{"formula": "a-InGaZnO₄ obtained at a quenching rate of 3 K ps⁻¹", "case": "O atom (bonded to 3 In and 1 Ga at 1.85 to 2.29 Å), pristine structure from quench run 5", "xc": "LAK on r²SCAN geometries", "remark": "such values missed their lab check; a learned potential made the glass", "oxygen-17 quadrupolar coupling C_Q [MHz]": 2.90}